Calculated properties

Task: estimate the DFT-LDA result for L10 PtV.
Answer: DOS near EF (about ±0.2 eV) 0.679 states/eV per atom and ⟨vF⟩ 4.707 10⁵ m/s

Q: What does M05-2X give for In₄Sb₂Se₉ (Cm)?
A: The calculated min. direct gap is 3.115 eV.

Q: What does HSE06 hybrid DFT give for SnCa₄SiO₈ (Cmmm)?
A: The formation energy is -2.72 eV per atom.

Q: What does optB88-vdW give for AgCaF₄ (I4/mcm)?
A: The DOS near EF (about ±0.4 eV) is 0.446 states/eV per atom.

Task: estimate the PET-OMat-S (machine-learned potential) result for AlFe₂Ti (P4/mmm) (-1.5% biaxial strain in the (100) plane).
Answer: volume per atom 12.2 A^3/atom

Task: estimate the HSE12 result for CuPtCr₂ (P4/mmm).
Answer: volume per atom 14.6 A^3/atom

Task: estimate the DFT (PBEsol) result for P2-type sodium cobalt oxide (+4.5% shear strain between [1-100] and [0001]) (remark: doubtful).
Answer: directionally averaged hole effective mass (harmonic mean) 4.472 m_0

Q: What does HSE06 hybrid DFT give for InCrGaF6 (C2)?
A: The θD from the mean sound velocity is 224.6 K.

Task: estimate the SevenNet-l3i5 (machine-learned potential) result for In6AlAs6Sb (R3m).
Answer: bulk modulus K 49 GPa

Task: estimate the r2SCAN meta-GGA result for VSrF₆ (R3̄m) (on the lattice of BaVF6).
Answer: magnetization M 0.12 μ_B/atom

Task: estimate the SevenNet-0 (machine-learned potential) result for Li3CdIr4Rh4Al4 (P-43m).
Answer: bulk modulus K 192 GPa

Q: What does HSE06 hybrid DFT give for AuMgCl₃ (R3̄) (on the lattice of MgAgCl3)?
A: The calculated VBM–CBM gap is 3.71 eV.

Q: What does DFT (PBEsol) give for Ni₅CoSi₆ (Pmm2)?
A: The DOS near EF (about ±0.4 eV) is 0.284 states/eV per atom.

Task: estimate the r2SCAN meta-GGA result for ZnSn₂PbTe₄ (Pmm2).
Answer: volume per atom 32.0 A^3/atom

Q: What does DFT-LDA give for TiS5 (Cmcm) (remark: doubtful: it includes the strain energy of another functional's geometry)?
A: The formation energy is -0.80 eV per atom.

Task: estimate the optB86b-vdW result for MnSi6 (Cmcm) (remark: doubtful: it includes the strain energy of another functional's geometry).
Answer: formation energy 0.25 eV per atom

Q: What does DFT (PBEsol) give for GaCdNi₄Ti₂ (P4/mmm)?
A: The formation energy is -0.28 eV per atom.

Q: What does r2SCAN meta-GGA give for MgCd₃S₃Se (P4/mmm)?
A: The formation energy is -0.90 eV per atom.

Q: What does HSE06 hybrid DFT give for Mo₈Ti (I4/mmm)?
A: The DOS near EF (about ±0.2 eV) is 0.380 states/eV per atom.

Task: estimate the SG4 result for In₄GeBi₂Te (I4̄2m).
Answer: volume per atom 34.9 A^3/atom

Q: What does HSE06 hybrid DFT give for CsICl₆ (R3̄) (-1.5% biaxial strain in the (0001) plane)?
A: The calculated VBM–CBM gap is 3.34 eV.

Q: What does DFT (PBEsol) give for In₃CdCo₄ (P4/mmm)?
A: The volume per atom is 14.4 A^3/atom.

Q: What does LAK give for Ta₂ScLuO₈ (P2) (remark: doubtful: it includes the strain energy of another functional's geometry)?
A: The formation energy is -3.60 eV per atom.

Task: estimate the r2SCAN meta-GGA result for CuPt₇ (Fm3̄m) (+1% uniaxial strain along [111]).
Answer: DOS near EF (about ±0.2 eV) 1.184 states/eV per atom, strain energy per atom 1.123 meV per atom and stress along the uniaxial loading direction (positive for tension) 2.478 GPa